Simulation summary

Formula & Space group & System & Theory & Result \\
\hline
S$_2$TeZn$_3$ (33$\bar{1}$) & Cc, #9 & terminated by Zn$_2$TeS$_2$ over Zn, from the bulk band edges & HSE06 & conduction band minimum below the vacuum level 3.52 eV \\
InSiSe3 & P-31m & P on Se's site & HSE06 & (+/0) defect level above the top of the valence band 0.33 eV; (+/0) defect level below the bottom of the conduction band 1.30 eV; (0/−) defect level above the top of the valence band 0.59 eV; (0/−) defect level below the bottom of the conduction band 1.04 eV \\
intermetallic Zr$_5$Al$_4$ (0001) & P6$_3$/mcm, #193 & terminated by Zr$_3$Al$_3$ over Zr$_2$Al and, on the other side, terminated by Zr$_2$Al over Zr$_3$Al$_3$ & r2SCAN & averaged surface energy E$_{surf}$ 1.93 J m⁻²; half the trace of the mean surface stress tensor (tensile positive) 1.6 N/m \\
bismuth copper sulfide (Bi$_5$Cu$_4$S$_{10}$) & C2/m, #12 & - & r2SCAN & enthalpy of formation -0.36 eV/atom \\